MoOICl3 (space group #1) by vdW-DF3-opt2 (remark: doubtful: the cell and its end members may not have kept one structure) -> alloy formation enthalpy from the I4 parent compounds MoOCl4 and MoOI4 7.918 meV atom⁻¹
Mo2O2I7Cl (space group #1) by rev-vdW-DF2 (remark: doubtful: the cell and its end members may not have kept one structure) -> alloy formation enthalpy from the I4 parent compounds MoOCl4 and MoOI4 3.629 meV atom⁻¹